DFT results

crystal; system; functional; remark; Al 2p3/2 binding energy (referenced to the Fermi level, calibrated to one measured line) [eV]
clean NiAl(110) surface; "surface Al atom (bonded to 6 Ni and 3 Al, and to Cl of the adsorbate; 0.2 Å above the adsorbate-free surface's top heavy atom; one of 4 alike) beside reacted SnCl4 (split into Cl3Sn (on Al and Ni) and Cl (on Al and Ni)), coverage 1.08 × 10¹⁴ cm⁻²"; RPBE ΔSCF on r2SCAN+rVV10 geometries; "its lab check passed, but had no case like this; its calibration, in a metal, may not carry over; other products may be lower"; 72.84